Simulation summary

[LDA] ordered In0.5Ga0.5AlO3 (space group R3), under biaxial strain of -1.2% in the (10-10) plane: electron effective mass m* = 0.32 m0
[r2SCAN] Zn2SnGeO6 (space group R3), -0.75% biaxial strain in the (0001) plane: electron effective mass m* = 0.22 m0
[PBE] hafnium germanate (space group Cmmm): electron effective mass m* = 0.32 m0
[PBEsol] SnHfSi2O8 (space group Pmmm): electron effective mass m* = 0.34 m0
[PBE] Lu2Y2La2O9 (space group P3m1): electron effective mass m* = 1.95 m0
[PBE] Sr2H3I (space group P-3m1), under uniaxial strain of +2% in the [1-100] direction, other dimensions fixed (remark: doubtful): electron effective mass m* = 0.57 m0
[PBE] 4H-carborundum: electron effective mass m* = 0.36 m0; vs measured: electron mass 0.36 m_e (4H, 300 K)
[PBEsol] SrCaZr2O6 (space group I-42m): electron effective mass m* = 0.90 m0
[PBEsol] In4GaAlP6 (space group Cm), -1.5% uniaxial strain along [100]: electron effective mass m* = 0.10 m0
[WC] Zr3SrBa2O9 (space group P-3m1): electron effective mass m* = 0.49 m0
[PBEsol] ZrPbO2Se (space group P4/mmm): electron effective mass m* = 0.14 m0
[rev-vdW-DF2] fluorite-type magnesium difluoride: electron effective mass m* = 0.50 m0
[r2SCAN] platinum ditelluride, two-dimensional (2D) nanosheet, +1.5% uniaxial strain along the shortest lattice vector (remark: doubtful): electron effective mass m* = 0.39 m0
[PBEsol] Cu2PbGeS4 (space group I-4): electron effective mass m* = 0.43 m0
[r2SCAN+rVV10] Ba3ZrTi2O9 (space group Pmm2): electron effective mass m* = 0.83 m0
[PBE+D3(BJ)] ordered Zn0.5Hg0.5Cl2 (space group P-4m2): electron effective mass m* = 0.49 m0